trigonal Li$_3$BrCl$_2$ (P-3m1, trigonal) was studied in r2SCAN meta-GGA, where its crystallographic density D$_x$ equals 2.63 g/cc, its energy relative to competing phases equals 11 meV per atom and its cohesive energy per atom equals 3.39 eV/atom. Within r2SCAN meta-GGA, hexagonal ScNi$_4$B (P6/mmm, hexagonal) is found to have a crystallographic density D$_x$ of 7.03 g/cc, an energy relative to competing phases of 18 meV per atom, a cohesive energy per atom of 5.25 eV/atom and a density of states at the Fermi energy of 0.42 per eV per atom.